Q: What does LDA give for a freestanding sheet of HfTiS₂Se₂ (Pm) (2 layers thick) (remark: doubtful)?
A: The work function Φ is 5.6 eV.

Task: estimate the PBE result for the (10-10) surface of HfZrC2 (R-3m) (5.7 Å film) (remark: doubtful).
Answer: work function Φ 3.9 eV

Task: estimate the LDA result for a freestanding sheet of 1T-titanium diselenide (layer count 1).
Answer: work function Φ 5.4 eV

Q: What does PBEsol give for the (100) surface of ThGeTe (I4/mmm) (4.2 Å film) (remark: doubtful: the cells may differ in a second way, such as a distortion that only some of them made, so their differences needn't come from the stated change)?
A: The work function Φ is 4.7 eV.

Q: What does LDA give for the (100) surface of CoCuSi2 (Pmn21) (5.1 Å film)?
A: The work function Φ is 4.7 eV.

Task: estimate the PBEsol result for the (11-20) surface of TiCuAl3 (P3m1) (6.2 Å film).
Answer: work function Φ 4.3 eV

Q: What does PBEsol give for PtNiGeSi (100) (Pmn2₁) (5.3 Å thick film)?
A: The work function Φ is 4.7 eV.

Q: What does PBE give for Ru₂IrNi₂Al₅ (110) (P4mm) (8.4 Å thick film)?
A: The work function Φ is 4.9 eV.

Task: estimate the PBE result for a slab cut parallel to the (001) plane of Fe (iron) (~8 Å thick, outermost Fe replaced by Ni) (remark: doubtful: the cells may be in different spin or electronic states, so their differences needn't come from the stated change).
Answer: work function Φ 4.6 eV

Task: estimate the PBE result for the (0001) surface of C40 TaSi2 (P6222) (4.4 Å film).
Answer: work function Φ 4.5 eV
As measured, TaSi2 (P6222) has a work function of 4.71 eV (298 K).

Q: What does PBE give for TiReSi (101̄0) (P6̄2m) (19.5 Å thick film)?
A: The work function Φ is 4.3 eV.

Q: What does PBEsol give for Cu₂CdSn (112̄0) (P6̄m2) (4.2 Å thick film)?
A: The work function Φ is 4.3 eV.

Q: What does PBE give for the (110) surface of CoCuAl (F-43m) (5.9 Å film) (remark: doubtful)?
A: The work function Φ is 4.4 eV.

Q: What does WC give for WNb (100) (Cmmm) (11.2 Å thick film)?
A: The work function Φ is 4.0 eV.

Q: What does PBEsol give for the (110) surface of LiMg2Pt (Fm-3m) (11.3 Å film)?
A: The work function Φ is 3.9 eV.

Task: estimate the PBEsol result for hcp technetium (101̄0) (14.1 Å thick film).
Answer: work function Φ 4.6 eV
In the lab, Tc (P63/mmc) shows a work function of 4.58 eV (polycrystal).

Q: What does PBEsol give for a freestanding sheet of TaWSe₄ (Pmmn) (2 layers thick)?
A: The work function Φ is 5.3 eV.

Task: estimate the LDA result for Si₃C (112̄0) (R3m) (9.9 Å thick film).
Answer: work function Φ 4.8 eV

Q: What does PBEsol give for Ni₂Cu₃ (100) (C2/m) (10.8 Å thick film)?
A: The work function Φ is 4.9 eV.

Task: estimate the PW91 result for a freestanding sheet of C (carbon) (remark: doubtful).
Answer: work function Φ 4.4 eV

Q: What does PBEsol give for SnSi₂CGe₂ (100) (Imm2) (7.2 Å thick film)?
A: The work function Φ is 4.8 eV.

Task: estimate the LDA result for C49 titanium disilicide (001) (Cmcm) (7.1 Å thick film).
Answer: work function Φ 4.7 eV
Experimentally, TiSi2 (Fddd) has a work function of 3.95 eV.

Q: What does BLYP give for a (010) film of LaPt2GeSi (about 11 Å thick ({100} on the underlying tetragonal axes), with Lu for the outermost La)?
A: The work function Φ is 3.9 eV.

Task: estimate the HSE06 result for a (10-11) film of Ti2O (about 11 Å thick, with Co for the outermost Ti) (remark: doubtful: this k-mesh is coarse for a metal).
Answer: work function Φ 4.3 eV

Q: What does PBEsol give for a (110) film of AlSb (about 8 Å thick, with Bi for the outermost Sb)?
A: The work function Φ is 4.5 eV.

Q: What does PBE give for Co₂GeSi (100) (P2₁) (9.0 Å thick film)?
A: The work function Φ is 4.3 eV.

Q: What does r2SCAN give for Co₂Ni (0001) (P3̄m1) (6.0 Å thick film)?
A: The work function Φ is 5.2 eV.

Q: What does PBE give for CuAs₂ (100) (Pnnm) (4.7 Å thick film)?
A: The work function Φ is 4.9 eV.

Task: estimate the PBEsol result for a (110) film of BeNi (about 11 Å thick).
Answer: work function Φ 5.3 eV

Task: estimate the PBEsol result for a slab cut parallel to the (001) plane of InGaBi₂ (~15 Å thick, outermost Bi replaced by P).
Answer: work function Φ 5.2 eV

Task: estimate the PBEsol result for NdRh₂Si₂ (100) (I4/mmm) (8.1 Å thick film).
Answer: work function Φ 4.1 eV

Q: What does PBE give for NiAg₃ (111) (Pm3̄m) (9.2 Å thick film)?
A: The work function Φ is 4.6 eV.